Simulation summary

Compound	System	Method	Remark	Result
amorphous HfO2 sandwiched between TiN(001) electrodes	O atom (bonded to 1 Al at 1.86 Å and 2 Hf at 2.02 to 2.14 Å; bonded to the added Al; 2.1 Å into the amorphous HfO2 from the electrode's outer plane) at Al on Ti's site (0.3 Å outside the electrode's outer plane) in a stack	r2SCAN ΔSCF	atoms' shifts narrowly missed their lab check; one small model of the interface; the stack has a lower, rebuilt form; the oxide's binding energies are probably too high	core-level O 1s binding energy (from the Fermi level, calibrated to one measured line) 531.12 eV
gaseous Ta(NMe2)4	name: tetrakis(dimethylamido)tantalum	binary-encounter-Bethe (BEB) theory on Hartree-Fock orbitals with an ωB97M-V threshold	not checked against measurements; Hartree-Fock's electronic state may differ from DFT's	total electron-impact ionization cross section at 8 eV 0.666 Å²; total electron-impact ionization cross section at 10 eV 1.49 Å²; total electron-impact ionization cross section at 12 eV 2.89 Å²; total electron-impact ionization cross section at 15 eV 5.85 Å²; total electron-impact ionization cross section at 20 eV 13.3 Å²; total electron-impact ionization cross section at 30 eV 24.6 Å²